First-principles data

O atom adsorbed on Rh(111) at a CO precoverage of 9.9 nm⁻², cell cross-section 1.01 nm^2 / rev-vdW-DF2 / minimum adsorbate–surface O–Rh distance: 2.00 Å
Ru(tmm)(CO)$_2$* → Ru(CO)$_2$* + tmm* on the Ru(10-15) surface, tmm: trimethylenemethane / harmonic transition-state theory on rev-vdW-DF2 (remark: this method missed its lab check on barriers; the saddle is mainly another motion than the bond's breaking) / 200 °C forward rate constant, log10(k/s⁻¹): 10.1 / 300 °C forward rate constant, log10(k/s⁻¹): 10.6 / 400 °C forward rate constant, log10(k/s⁻¹): 11.0 / log10 k$_b$ (s⁻¹ per site, unit coverages) at 300 °C: 8.8
gaseous HfH2F2, name: difluorodihydridohafnium / PBE0-D3(BJ)//ωB97X-D3(BJ) (remark: not checked against measurements) / vertical ionization potential: 11.16 eV / AIE (cation rearranges): 9.27 eV / vertical electron affinity EA_v: 0.27 eV / EA_ad: 0.36 eV / vertical electron detachment energy of the anion: 1.09 eV
TaN [P-62m, No. 189], O diffusing interstitially, the diffusing oxygen pushes a host nitrogen atom off its site and takes its place along the way / RPBE on rescaled r2SCAN geometries (remark: not checked against measurements; a lower path may have been missed) / migration energy for three-dimensional diffusion excluding zero-point energy: 4.45 eV / ZPE-corrected 3D migration barrier (ZPE from r2SCAN): 4.40 eV
free-standing ZrO$_2$ slab (parent phase: polar orthorhombic Pca21, orientation: (100), cation layers: 6), 26 Å² surface cell with 1 × (3 O removed, 2 N substituted in) on each side, polar along [001] / PBEsol on r2SCAN+rVV10 geometries (remark: not checked against measurements) / surface energy σ (mean of both faces, relative to the crystal and free NH3 and H2O at 0 K): 4.72 J m⁻² / energy with respect to the bulk monoclinic (P21/c) phase and isolated NH$_3$ and H$_2$O molecules at 0 K: 1315.2 meV per cation / parent bulk phase energy with the monoclinic (P21/c) bulk set to zero: 52.3 meV per cation / ΔE$_{rxn}$ for the bare film reacting with NH$_3$ to release H$_2$O, per 3 O exchanged for 2 N (negative = exothermic): 5.238 eV / absolute value of the vacuum-level discontinuity across the film: 0.04 eV
N in place of O at the 180° domain wall on (100) in polar orthorhombic (Pca21) Hf0.5Zr0.5O2, with the tetragonal pattern reversed and the polar layers in register, cations ordered in planes that alternate along c, charge -1, defect at (0.25, 0.75, 0.25) of the non-polar parent's cell, 3-fold O site, one defect per 51 Å² of wall / LDA on r2SCAN+rVV10 geometries (remark: not checked against measurements; the wall doesn't stay at some places; uncorrected for its images' field, which can attract the wall) / binding energy between defect and domain wall, E$_b$ > 0 for attraction: 0.060 eV
amorphous In-Ga-Zn-O (In:Ga:Zn = 2:1:1), O atom (bonded to 2 In and 1 Zn at 1.84 to 2.16 Å), quenched structure 6, no defects / LAK on r2SCAN geometries (remark: such values missed their lab check; a learned potential made the glass) / oxygen-17 quadrupolar coupling C_Q: 4.74 MHz
gas-phase reaction MoOF4 + HOSiH2OSiH2OH → Mo(OSiH2OSiH2OH)(OH)F4, second reactant: a molecular model of a pair of neighbouring silanols; surface modeled: silica / ωB97X-D3(BJ) (ωB97X-V for some structures) / entropy of the singlet transition state relative to the separated reactants at 298 K and 1 bar: -182.9 J/(mol K) / ZPE(TS) − ΣZPE(isolated reactants) for the singlet path: -5.0 kJ/mol